At the r2SCAN level, Co1 Cu1 Ga1 Zn1 (space group #216) shows a magnetic moment per atom of 0.0 Bohr magnetons per atom.